Simulation summary

hybrid DFT (HSE06) predicts that CrPtTe4 [P2/m] has a total magnetic moment per atom of 0.5 μB per atom.
DFT (r2SCAN) predicts that Gd2CF2 [P-3m1] has a total magnetic moment per atom of 2.8 μB per atom.
DFT-PBEsol predicts that EuAu2Sn [Fm-3m] (+1.2% biaxial strain in the (110) plane) has a total magnetic moment per atom of 1.7 μB per atom.
DFT-PBE predicts that CrMoN2 [R-3m] (with the lattice vectors of TiMoN2) has a total magnetic moment per atom of 0.7 μB per atom.
DFT-PBE predicts that Hf3VS8 [P2/m] (-1% uniaxial strain along [010]) has a total magnetic moment per atom of 0.1 μB per atom.
DFT-PBEsol predicts that Li2CrO2 [P-3m1] has a total magnetic moment per atom of 0.8 μB per atom.
DFT-PBE gives EuCo2Al9 [P6/mmm] (uniaxial [1-100] strain of +1.5%) a total magnetic moment per atom of 0.6 μB per atom.
DFT-PBE gives triclinic Mn4Al11 (under biaxial strain of +1.2% in the (100) plane) a total magnetic moment per atom of 0.1 μB per atom.
PBE+U gives yavapaiite (KFeS2O8) a total magnetic moment per atom of 0.0 μB per atom.
PBE+D3(BJ) predicts that VReSe4 [P-6m2] has a total magnetic moment per atom of 0.1 μB per atom.
DFT-PBE gives MnAu [Pm-3m] (remark: not the ground state) a total magnetic moment per atom of 2.1 μB per atom.
DFT-PBEsol predicts that Pt2MnSe3 [P-3m1] (with the lattice vectors of Pt2HgSe3) has a total magnetic moment per atom of 0.8 μB per atom.